Simulation summary

At the scalar-relativistic PBE0 level, the Kr–Te pair (neutral atoms, isolated) (lowest electronic state found, relative to the separate atoms) (remark: not checked against measurements) shows an interaction potential at an internuclear distance of 0.7 Å of 946.7 eV, an interaction potential at an internuclear distance of 0.8 Å of 576.7 eV, an interaction potential at an internuclear distance of 0.9 Å of 360.7 eV, an interaction potential at an internuclear distance of 1 Å of 235.0 eV, an interaction potential at an internuclear distance of 1.1 Å of 158.2 eV and an interaction potential at an internuclear distance of 1.2 Å of 108.6 eV.
At the a collision-limit estimate on ωB97M-V//PBE0-D3(BJ) with Lindemann falloff level, the gas-phase reaction Ru(Me-amd)2(CO)2 → Ru(Me-amd)2(CO) + CO (Me-amd: N,N'-dimethylacetamidinate) (remark: not checked against measurements) shows a log10 of the upper-bound rate coefficient in s⁻¹ (300 °C, 100 Pa N2 buffer gas) of 4.2.
According to rev-vdW-DF2//r2SCAN+rVV10, an inhibitor layer of acetylacetone (enol) (bound by Hacac + OH* → C5H7O2* + H2O) on wurtzite-structure (B4) CoO(0001) with 5.7 bridging OH per nm², standing in for the native oxide of cobalt (1.40 nm² cell) (remark: r2SCAN+rVV10 missed its lab check on layers' densities and losses; this method nearly closes the oxide's gap) has a saturation coverage θ_sat (filled until no sites remain or further molecules gain over 0.9 eV less than the first) of 2.8 molecules per nm².
According to r²SCAN, Sc on Si's site in diamond cubic Si (Fd-3m) (in its lowest form at each charge) has a V_rel (q = -1, EF = VBM) of 14.8 Å³, a relaxation volume at charge -1, Fermi level at the bottom of the conduction band of 17.6 Å³, a dE_f/dε_∥ ((001) biaxial strain, tension positive, charge state -1, EF = E_VBM) of -113 meV/% and a dE_f/dε (uniaxial stress ∥ [110], tensile ε > 0, q = -1, EF = E_VBM) of -53 meV/%.
At the r2SCAN + T-matrix and Boltzmann transport level, Cr on B's site in zinc-blende BP (F-43m) (neutral, 3 unpaired electrons, 1e20 defects/cm³) (remark: this method missed its lab check; leaves out scattering by the defect's spin or reorientation; rough, as its electronic state depends on the k-points) shows an average phonon-defect scattering rate at 1.5 THz of 7.9 ns⁻¹, an average phonon-defect scattering rate at 2 THz of 300 ns⁻¹, an average phonon-defect scattering rate at 3 THz of 59 ns⁻¹, an average phonon-defect scattering rate at 4 THz of 92 ns⁻¹, an average phonon-defect scattering rate at 6 THz of 160 ns⁻¹ and an average phonon-defect scattering rate at 8 THz of 170 ns⁻¹.
At the r²SCAN level, P6_3mc ZnO with a substitutional Si_Zn concentration of 8.8×10²⁰ cm⁻³ (2.08% of Zn sites) (periodic array of neutral dopants, at the undoped r2SCAN lattice) (remark: the same calculation in HSE06 missed its lab check) shows a change in the electron optical mass on including SOC (rigid bands of the undoped host filled with as many electrons) of 0.0 %.
According to scalar-relativistic r2SCAN, the Mg–Pd pair (neutral atoms, isolated) (lowest electronic state found, classical scattering by the repulsive part of the potential, Mg striking Pd at rest, by laboratory energy) (remark: not checked against measurements) has a cross-section for nuclear stopping at an energy of 123 eV of 132 eV Å², a cross-section for nuclear stopping at an energy of 369 eV of 237 eV Å², a cross-section for nuclear stopping at an energy of 1228 eV of 392 eV Å² and a cross-section for nuclear stopping at an energy of 3685 eV of 560 eV Å².
According to r2SCAN+rVV10, the etch step *ZnBr + HBr(g) → *ZnBr-Br + H (on 1 O) (HBr splitting its H-Br bond; once the site has reacted with 1 HBr) on unpassivated surface of amorphous InGaZnO4 (at a site with one Zn that starts bonded to O at 1.95, O at 2.03, O at 2.04 and Br at 2.41 Å, 1.16 nm² cell) (remark: one patch of a glass that a learned potential made) has a dipole change Δμ per cell along the outward surface normal (adsorbed-product state minus starting surface) of -0.19 e Å.
At the harmonic transition-state theory on optB88-vdW//rev-vdW-DF2 level, *N2H4 + *O → *NH2NH + *OH on W(110) (remark: the same calculation in rev-vdW-DF2 missed its lab check on barriers; the barrier may be too low, as DFT didn't follow the whole path) shows a log10 of the forward rate constant in s⁻¹ at 200 °C, per site at unit coverages of 7.5, a log10 of the forward rate constant in s⁻¹ at 300 °C, per site at unit coverages of 8.4, a log10 of the forward rate constant in s⁻¹ at 400 °C, per site at unit coverages of 9.0 and a 300 °C reverse rate constant per site at unit coverages, log10(k/s⁻¹) of 8.1.
At the ωB97X-D3(BJ) level, gaseous RuF2(CO) (name: carbonyldifluororuthenium) shows a Ru(center)–F(ligand) distance of 1.899 Å, a distance between Ru and C of 1.819 Å, a θ(C–Ru–F) of 98 ° and a fluorine–ruthenium–fluorine angle of 164 °.
According to r²SCAN, a Cu substitutional on Ga in monoclinic Ga2O3 (in its lowest form at each charge) (remark: the supercell may bias an open shell's anisotropy; not checked against measurements) has a lowest of the three principal elastic dipole components, charge -1, Fermi level pinned to the VBM (positive = lattice dilation) of 1.7 eV, a P2 (principal elastic dipole components ordered P1 ≤ P2 ≤ P3, positive = expansive), q = -1, EF = E_VBM of 3.5 eV and a largest eigenvalue of the defect force-dipole tensor at charge -1, with the Fermi level at the valence band edge (positive when the defect expands the lattice) of 5.7 eV.
At the HSE06 ΔSCF on r2SCAN geometries level, a Ga atom (neighbours O at 1.84, 1.85 and 1.91 Å; H at 1.62 Å; nearest metal Zn at 2.69 Å; 1.62 Å from the defect) at an O vacancy holding one H (charge +1; as H on metal; the missing O was bonded to 2 Ga and 1 Zn; nearest metals Ga at 1.8 Å, Zn at 1.9 Å, Ga at 2.6 Å, Ga at 2.7 Å and Ga at 3.7 Å) in amorphous 2:1:1 indium-gallium-zinc oxide (remark: not checked against measurements; a learned potential made the glass; without the cell's charged background, about 0.2 eV higher per unit of positive charge) shows a Ga 2p core-level binding energy shift relative to the Ga average in the defect-free film of 0.22 eV.